Simulation summary

cubic Mn3Ir (No. 221); DFT (LDA); D(E) averaged from about 0.2 eV below to about 0.2 eV above E_F 1.401 states/eV per atom; average Fermi velocity 3.334 10⁵ m/s; max. atomic spin moment m_s 0.000 μB [observed: ordered moment = 2.6 μB (L12 (AuCu3 type), for Mn)]